Simulation summary

[r²SCAN ΔSCF] Si (silicon), S at a substitutional site paired with an interstitial Ni atom, charge +2, atom: Si with 3 Si at 2.35 to 2.36 Å and 1 S at 2.36 Å, 2.4 Å from the defect (remark: such values missed their lab check; one k-point can split like atoms by about 0.3 eV; the frozen core may make Si's shifts 10 to 20% too large): Si 2p initial-state CLS vs. defect-free bulk = 1.50 eV
[PBEsol ΔSCF on HSE06 geometries] SiO2 on Si(110), Si atom (bonded to 3 Si at 2.33 to 2.36 Å; 2.2 Å from the defect's centre; 2.9 Å into the Si from the interface) at a Si vacancy (charge -1; spin moment 1 μB; 2.9 Å into the Si from the interface) in a stack (remark: atoms' shifts narrowly missed their lab check; one small model of the interface; the frozen core made Si's shifts 12% too large in test molecules): Si 2p initial-state shift with respect to the average binding energy in the interior of the silicon without the defect = -0.60 eV, screening contribution to the Si 2p binding-energy shift with respect to the average inside the silicon without the defect = -0.33 eV
[PBEsol ΔSCF on HSE06 geometries] Si3N4 on Si(001), Si atom (bonded to 4 Si at 2.35 to 2.42 Å; 2.3 Å from the defect's centre; 7.8 Å into the Si from the other interface) at a Si vacancy (charge -1; spin moment 1 μB; 9.3 Å into the Si from the interface) in a stack (remark: atoms' shifts narrowly missed their lab check; one small model of the interface; the frozen core made Si's shifts 12% too large in test molecules): Si 2p core-level shift in the initial-state approximation, with respect to the same atom in the absence of the defect = -0.28 eV, ΔEB^final(Si 2p), screening term only, vs. the same atom without the defect = -0.09 eV
[PBEsol ΔSCF on HSE06 geometries] SiO₂ on Si₀.₇₅Ge₀.₂₅(001) biaxially strained to the Si lattice constant, Si atom (bonded to 4 Si at 2.35 to 2.37 Å; 2.4 Å from the defect's centre; 2.0 Å into the Si0.75Ge0.25 from the interface) at a Si vacancy (charge -1; spin moment 1 μB; 3.4 Å into the Si0.75Ge0.25 from the interface) in a stack (remark: atoms' shifts narrowly missed their lab check; one small model of the interface; the alloy is an ordered stand-in; atoms move off their sites; a bond of the stack has broken; the defect has rebonded away from its first site; the frozen core made Si's shifts 12% too large in test molecules): Si 2p core-level shift in the initial-state approximation, with respect to the same atom in the absence of the defect = -0.43 eV, ΔEB^final(Si 2p), screening term only, vs. the same atom without the defect = 0.00 eV